{"formula": "wurtzite GaN", "sg": "P63mc", "case": "interstitial Ti, charge +3, spin 1/2, about Cs symmetry, nucleus: Ga with 4 N at 1.91 to 2.01 Å, 2.81 Å from the atom with the most spin", "xc": "PBEsol on HSE06 geometries", "quadrupole coupling eQVzz/h of ⁶⁹Ga [MHz]": 24.1, "net spin on the atom (in its Voronoi cell) [electrons]": 0.010}